Task: estimate the DFT (r2SCAN) result for Al2 O7 Ti2 (C2/c, No. 15).
Answer: ⟨d⟩ from the Ti site to its 4 NNs 1.838 Å

Q: What does r²SCAN+rVV10 give for Cu1 S3 Ti1 (P21/m, No. 11)?
A: The ⟨d⟩ from the Ti site to its 4 NNs is 2.329 Å.

Task: estimate the DFT (r2SCAN) result for Ag2 S3 Ti1 (Cc, No. 9).
Answer: ⟨d⟩ from the Ti site to its 4 NNs 2.290 Å

Task: estimate the HSE06+D3 result for S5 Te1 Ti1 W2 (Cm, No. 8).
Answer: ⟨d⟩ from the Ti site to its 4 NNs 2.381 Å